Calculated properties

## ordered Sn0.2Si0.8C (R3m), Sb on the Si site (site 2 of 4), on 1 of 12 sublattice sites
PBE results
remark: doubtful
net spin moment of the cell: 0.312 μB
largest spin moment on one atom: 0.030 μB

## m-HfO2, (001) facet, 10.3 Å thin film
PBEsol results
ionization energy: 7.12 eV

## CaF2-type CoSi2, neutral Si vacancy, 24-site supercell
LDA results
density of states within about 0.4 eV of the Fermi level: 0.432 states/eV per atom

## TaW3S6Te2 (P3m1)
r²SCAN results
remark: doubtful
density of states within about 0.4 eV of the Fermi level: 0.246 states/eV per atom

## WMo3S7Se (P3m1), neutral S vacancy (site 2 of 7), 48-site supercell
PBE+D3(BJ) results
mean outward shift of the defect site's first shell of neighbours: -0.045 Å
largest shift of a host atom: 0.050 Å

## H4MgZnO4 (C2/m)
HSE06 results
calculated widest gap near the Fermi level: 4.975 eV
calculated gap between filled and empty levels: 4.975 eV

## MnCo3 (P4/mmm)
PBEsol results
lattice constant a: 2.778 Å
lattice constant c: 5.700 Å
density: 8.751 g/cm³
mean distance to the nearest neighbour: 2.420 Å
shortest distance between two atoms: 2.414 Å

## AlN (F-43m), O on the N site, on 1 of 27 sublattice sites
PBEsol results
substitution energy: -0.94 eV